Calculated properties

## orthorhombic SiGe in Imm2, -2.25% biaxial strain in (100), no Poisson relaxation
GGA-PBEsol results
lowest optical phonon frequency at Γ (imaginary shown as negative): 90.05 cm-1

## molybdenum diselenide, freestanding sheet
PET-OMat-S (machine-learned potential) results
lowest optical phonon frequency at Γ (imaginary shown as negative): 162.3 cm-1

## trigonal PbGe in P$\bar{3}$m1
PET-MAD-S 1.6 (machine-learned potential) results
lowest optical phonon frequency at Γ (imaginary shown as negative): 28.97 cm-1

## α-germanium monotelluride in R3m, +2.25% biaxial strain in (0001), no Poisson relaxation
DFT-LDA results
lowest optical phonon frequency at Γ (imaginary shown as negative): 54.30 cm-1

## trigonal Ge$_5$Si$_3$ in P3m1, uniaxial ε_[11$\bar{2}$0] = -2.4%, ε$_⊥$ = 0
CHGNet 0.3.0 (machine-learned potential) results
lowest optical phonon frequency at Γ (imaginary shown as negative): 23.13 cm-1

## beta-molybdenum digermanide, +1% biaxial strain in (001), no Poisson relaxation
CHGNet 0.3.0 (machine-learned potential) results
lowest optical phonon frequency at Γ (imaginary shown as negative): -27.13 cm-1

## fluorite zirconium oxide, at 16 gigapascals
DFT-LDA results
lowest optical phonon frequency at Γ (imaginary shown as negative): 325.6 cm-1

## HfSnO4 in Cmmm, -0.75% biaxial strain in the (001) plane
GGA-PBEsol results
lowest optical phonon frequency at Γ (imaginary shown as negative): 111.3 cm-1
direction-averaged optical dielectric constant: 4.515

## wurtzite InN in P63mc, at 3 GPa
GFN1-xTB (tight binding) results
lowest optical phonon frequency at Γ (imaginary shown as negative): 66.19 cm-1

## monoclinic Sc$_4$In$_3$N$_7$ in Cm
PET-OMat-S (machine-learned potential) results
lowest optical phonon frequency at Γ (imaginary shown as negative): 121.0 cm-1

## rock-salt zinc(II) oxide in Fm$\bar{3}$m, (001) in-plane biaxial strain of +0.8%
GGA-PBEsol results
lowest optical phonon frequency at Γ (imaginary shown as negative): 207.0 cm-1
direction-averaged optical dielectric constant: 5.449
isotropically averaged refractive index n(λ → ∞): 2.334
n$_e$ − n$_o$: -0.001
experiment: unstrained ZnO (P63mc): electronic permittivity 3.7; unstrained ZnO (hexagonal, P63mc): size of the birefringence 0.016 (at 589 nm); unstrained ZnO (wurtzite, P63mc): refractive index 2.029 (one of two listed values)

## FePtPd2 in F-43m
EAM (force field) results
lowest optical phonon frequency at Γ (imaginary shown as negative): 125.2 cm-1

## tetragonal Sn$_2$CGe in P$\bar{4}$m2, at 6 gigapascals
PET-OMAD-S (machine-learned potential) results
lowest optical phonon frequency at Γ (imaginary shown as negative): 77.60 cm-1

## trigonal Sn$_4$GeSiO$_8$ in P3m1
SevenNet-l3i5 (machine-learned potential) results
lowest optical phonon frequency at Γ (imaginary shown as negative): -177.9 cm-1

## LiGa3 in Pm-3m
PET-MAD-S 1.6 (machine-learned potential) results
lowest optical phonon frequency at Γ (imaginary shown as negative): 75.31 cm-1

## BiSbTe$_3$, freestanding sheet, isotropic in-plane strain of +1.5%
PET-OMAD-S+D3(BJ) (machine-learned potential) results
lowest optical phonon frequency at Γ (imaginary shown as negative): 43.06 cm-1

## RbCsCuBr4 in I-4m2
GGA-PBEsol results
lowest optical phonon frequency at Γ (imaginary shown as negative): -39.54 cm-1

## W2MoGeSi5 in Cm
SevenNet-l3i5 (machine-learned potential) results
lowest optical phonon frequency at Γ (imaginary shown as negative): 93.30 cm-1

## monoclinic InAl$_2$AsP$_2$ in Cm
PET-MAD-S 1.6 (machine-learned potential) results
lowest optical phonon frequency at Γ (imaginary shown as negative): 81.85 cm-1

## RuAl2 in I4/mmm, at 10 GPa
GGA-PBEsol results
lowest optical phonon frequency at Γ (imaginary shown as negative): 282.3 cm-1

## B2 nickel monoaluminide, -2.4% [001] uniaxial strain
GGA-PBE results
lowest optical phonon frequency at Γ (imaginary shown as negative): 290.7 cm-1

## tetragonal NaCuLu$_2$O$_4$ in I$\bar{4}$m2
GGA-PBEsol results
lowest optical phonon frequency at Γ (imaginary shown as negative): 74.92 cm-1

## ZrSiC2 in P3m1
MACE-MPA-0 (machine-learned potential) results
lowest optical phonon frequency at Γ (imaginary shown as negative): -55.82 cm-1

## cubic GeTi$_2$O$_4$ in Fd$\bar{3}$m
SevenNet-l3i5 (machine-learned potential) results
lowest optical phonon frequency at Γ (imaginary shown as negative): -239.6 cm-1

## C11b molybdenum disilicide, (110) in-plane biaxial strain of +1.5%
GGA-PBE results
lowest optical phonon frequency at Γ (imaginary shown as negative): 239.9 cm-1

## tetragonal Ba$_2$ZrSnO$_6$ in P4/mmm
SevenNet-0 (machine-learned potential) results
lowest optical phonon frequency at Γ (imaginary shown as negative): 77.11 cm-1

## Cu3Au-type AuAg$_3$, constrained to the MgAg$_3$ lattice
CHGNet 0.3.0 (machine-learned potential) results
lowest optical phonon frequency at Γ (imaginary shown as negative): 67.99 cm-1

## L12 PdAu$_3$ in Pm$\bar{3}$m, uniaxial ε_[001] = +3%, ε$_⊥$ = 0
EAM (force field) results
lowest optical phonon frequency at Γ (imaginary shown as negative): 72.76 cm-1

## trigonal selenium in P3$_1$21, (0001) in-plane biaxial strain of +1.5%
PBE+D3(BJ) results
lowest optical phonon frequency at Γ (imaginary shown as negative): 121.6 cm-1

## TiPtSi in Pnma, -1% biaxial strain in the (010) plane
PET-MAD-S 1.6 (machine-learned potential) results
lowest optical phonon frequency at Γ (imaginary shown as negative): 70.14 cm-1

## orthorhombic zirconium orthosilicate in Cmmm
rigid-ion Morse (force field) results
lowest optical phonon frequency at Γ (imaginary shown as negative): -265.5 cm-1

## wurtzite AlN in P63mc
GGA-PBEsol results
lowest optical phonon frequency at Γ (imaginary shown as negative): 235.5 cm-1
direction-averaged optical dielectric constant: 4.564
experiment: electronic permittivity 4.6